tetragonal AISe; LDA (remark: doubtful: it includes the strain energy of another functional's geometry); energy of formation -0.3 eV/atom; vs measured: formation enthalpy -241.8 kJ/mol
orthorhombic Mg2VO3 (magnesium vanadium oxide) in Immm; PBEsol; energy of formation -2.4 eV/atom
cubic intermetallic YTaAl4 in F-43m; rev-vdW-DF2 (remark: doubtful: it includes the strain energy of another functional's geometry); energy of formation -0.3 eV/atom
MoNi3Zn2 in P4/mmm; HSE06 (remark: doubtful: it includes the strain energy of another functional's geometry); energy of formation -0.1 eV/atom
Zr2AuZn in Pmm2; r2SCAN; energy of formation -0.4 eV/atom
tetragonal K2AlGaSe4 (potassium aluminum gallium selenide) in I-4; LDA; energy of formation -1.0 eV/atom
B3AlAsSb3 in R3m; TM; energy of formation 0.4 eV/atom
cubic intermetallic NbCo4Ag in F-43m; PET-OMat-S (machine-learned potential); energy of formation 0.0 eV/atom
CaCe2ZrO6 in R-3; MACE-MPA-0 (machine-learned potential); energy of formation -3.4 eV/atom
Li7P in Fm-3m; r2SCAN; energy of formation -0.1 eV/atom
YZrCu in P4/nmm; LDA (remark: doubtful: it includes the strain energy of another functional's geometry); energy of formation -0.1 eV/atom
tetragonal intermetallic Ti3RuAl2 in P4/mmm; HSE06; energy of formation -0.5 eV/atom